First-principles data

Formula	Symmetry	Method	Remark	ΔH$_f$ [eV/atom]
AlHg$_2$Sr$_2$Zn	P$\bar{6}$m2, #187	PBEsol	-	-0.40
Br$_2$HTl	I4/mcm, #140	HSE06	-	-0.65
HgSSeTe$_2$Zn$_3$	Fmm2, #42	PBEsol	-	-0.42
La3Pt2Ge4	C2/m	MACE-MPA-0 (machine-learned potential)	-	-1.02
AlMo$_2$W	P4$_2$/mmc, #131	PET-OMAD-S (machine-learned potential)	-	-0.17
LuInO3	Pnma	vdW-DF2	doubtful: it includes the strain energy of another functional's geometry	-2.70
Cu$_3$PtZn	C2/m, #12	vdW-DF-C09	-	-0.18
RbKCdO2	I4mm	HSE06	-	-1.05